[ωB97M-V/SMD//B3LYP-D4] first transition state for Si-N bond breaking in silicon nitride wet etching (cluster model Si(NH2)(OH)2-N(SiH3)2, aqueous, H2O attack assisted by H3PO4), 3 further explicit waters, etchant at 1 mol/L, associative path; at this point: Si-O forms: Si(central)–N(leaving) Wiberg index = 0.76, q_IAO(central Si) = 1.84 e, IAO charge on the leaving N = -1.34 e, Wiberg bond index of the forming Si–O bond = 0.17
[scalar-relativistic r²SCAN] an isolated pair of neutral Tc and Os atoms, lowest electronic state found, the interaction energy over the bare nuclei's repulsion (remark: not checked against measurements; r2SCAN's free Tc atom has a configuration that isn't the lowest in CCSD(T); lacks spin-orbit coupling, which matters here): ratio of the interatomic potential to the unscreened nuclear Coulomb repulsion at 1.8 Å = -8.53e-05, ratio of the interatomic potential to the unscreened nuclear Coulomb repulsion at 2 Å = -0.000150
[r²SCAN + harmonic transition-state theory] N DB with two Si back bonds near the Si2N2O/(001) Si interface, 0.9 Å into the amorphous Si2N2O from interface 1, total charge +1, reaction: among the atoms of N-H + H on an anion, a step that breaks Si-H, Si-Si, Si-H and N-H and forms Si-Si, Si-N and H-H (remark: one path at one site in one model; a more direct path may be much lower; an end point may not be fully relaxed; more than one step, with one saddle converged; only H's modes are counted; no tunnelling; not checked against measurements): kinetic isotope effect on the reverse rate constant, k_H/k_D, at 125 °C = 2.8, kinetic isotope effect on the reverse rate constant, k_H/k_D, at 400 °C = 2.2
[ωB97M(2)//PBE0-D3(BJ)] gas-phase reaction BMe3(AsH3) → BMe3 + AsH3 (remark: this method missed its lab check; a ligand is only loosely held): DH_298 (bond dissociation enthalpy) = 2.9 kJ/mol
[r²SCAN] amorphous In-Ga oxide (In:Ga = 3:1), In atom (bonded to 6 O at 2.06 to 2.28 Å), defect-free, quenched sample 2 (remark: such values missed their lab check, which had only other elements; a learned potential made the glass; the sign means little, as η is near 1): ¹¹⁵In quadrupolar coupling constant C_Q = -221 MHz, quadrupolar asymmetry parameter η_Q = 0.96
[HSE06] zinc-blende gallium(III) arsenide, O_i center, defect charge of -2: distance between O and its 4 nearest Ga neighbours = 2.06 Å, harmonic oxygen–gallium stretch constant for the 4 closest gallium atoms = 2.0 eV/Å², distance between O and its 6 nearest As neighbours = 2.97 Å, harmonic oxygen–arsenic stretch constant for the 6 closest arsenic atoms = 2.4 eV/Å²
[scalar-relativistic MP2] two-atom system of uncharged Ar and Se in free space, state: lowest found, energy reference: free atoms (remark: not checked against measurements): pair potential V(r) at r = 1.5 Å = 13.93 eV, pair potential V(r) at r = 1.6 Å = 9.225 eV, pair potential V(r) at r = 1.8 Å = 4.265 eV, pair potential V(r) at r = 2 Å = 2.285 eV, pair potential V(r) at r = 2.2 Å = 1.570 eV, pair potential V(r) at r = 2.4 Å = 1.112 eV
[B3LYP-D4/C-PCM] the aqueous cleavage of the Si-C bond of Si(OH)3-CH2OH (a cluster model of a low-k film, as made or after a plasma) by F⁻, 3 further explicit waters, etchant at 1 mol/L, associative path (remark: this method missed its lab check): Gibbs free energy at 25 °C of the upper point relative to the lower point (points taken from the ωB97M-V barrier) = 159.0 kJ/mol
[PBEsol on r²SCAN+rVV10 geometries] anatase TiO2:Sc,H (1 Sc replacing Ti, 1 interstitial H, 8-formula-unit cell), minimum-energy configuration among those tried, stress σ = 0, SG Cm, ideal anatase axes a ≤ b (remark: not checked against measurements): ⟨Z*_aa⟩ of Ti = 6.42 e, average Born dynamical charge of Ti along b = 6.06 e, site-averaged BEC of Ti along c = 5.53 e, ⟨Z*_aa⟩ of Sc = 4.62 e, average Born dynamical charge of Sc along b = 3.95 e, site-averaged BEC of Sc along c = 4.13 e
[PBEsol] lone Ru adatom on the W-alloyed Ta(110) surface, with W in 25% of top-layer sites (remark: not checked against measurements; the added element's arrangement is assumed): lowest hopping diffusion barrier = 1.030 eV
[HSE06-D3(BJ)//r²SCAN+rVV10 with a CCSD(T) cluster correction] α-cristobalite SiO2(101) with 4.9 F per nm², etch step (*O)SiF3 + H(g) → *OH + SiF3(g) (H• breaking the last Si-O back bond, from the O side; once the site has reacted with 2 HF), 1.63 nm² cell (remark: not checked against measurements): reactant adsorption energy (negative if bound) = -0.01 eV, reaction energy ΔE_r (free reactants → free products) = 1.12 eV, energy of reaction from infinitely separated reactants to surface-bound products prior to desorption = 0.66 eV
[PBEsol] rhodium aluminide (Pm-3m, #221), antisite disorder, long-range atomic order 0.75, ordered limit 1, random limit 0: root mean square deviation (RMSD) of atomic positions from the lattice sites = 0.20 Å, largest principal strain against the perfect crystal at equal volume (in any cell, uncertain by up to 2 points) = 2.0 %
[HSE06 on r²SCAN geometries] 4H polytype of SiC (P6₃mc) with bismuth substituted for 2.78% of its carbon atoms (1.3×10²¹ dopants per cm³), neutral dopants periodically arranged on hexagonal sites (4 Si neighbors, symmetry 3m), undoped lattice constants from r2SCAN, SOC omitted (remark: not checked against measurements; another form is close in energy, and other methods may prefer it; dopant states pin the Fermi level, so the carrier count is an estimate; the valence band edge is ill-defined): calculated mean energy of the majority-spin Bi p level in the gap (above the valence band edge) = 0.050 eV, calculated bottom of the majority-spin Bi p level in the gap (above the valence band edge) = -0.060 eV, calculated top of the majority-spin Bi p level in the gap (above the valence band edge) = 0.090 eV, occupancy f of the majority-spin gap level with Bi p character = 100 %, share on Bi of the majority-spin Bi p level in the gap = 27 %
[RPBE//rev-vdW-DF2] oxygen adatom on the (111) face of rhodium with a pre-existing C5H5 adlayer of 1.3 rings per nm², lateral cell area: 1.57 nm² (remark: the same calculation in rev-vdW-DF2 missed its lab check on clean surfaces; the clean surface's cell may differ in width): shift in adsorption energy vs. the clean surface (positive if weaker) = 0.04 eV
[HSE06] oxygen-deficient ferroelectric o-phase Hf0.5Zr0.5O2 (Pca2_1), uncompensated, O-site vacancy fraction 1.56%, cell and ions relaxed to zero stress, single Hf16Zr16O63 SQS cell (remark: not checked against measurements): direction-averaged clamped-strain static permittivity = 22.6, average ion-clamped dielectric constant ε_∞ = 4.72, static dielectric constant along the long a axis at fixed strain = 19.7, κ along b (static, fixed strain) = 24.4, static k value along the polar c axis at fixed strain = 23.8
[HSE06 on r²SCAN geometries] amorphous indium gallium zinc oxide with an atomic ratio of In:Ga:Zn = 3:2:1, Zn atom (bonded to 4 O; 3.41 Å from the defect) at interstitial H (charge -1; as H on metal; nearest metals In at 1.7 Å, Zn at 2.8 Å, In at 3.1 Å, Ga at 3.2 Å and Ga at 3.2 Å) (remark: such values missed their lab check; a learned potential made the glass; usually not the lowest form at this charge): ⁶⁷Zn quadrupolar coupling constant C_Q = 23.0 MHz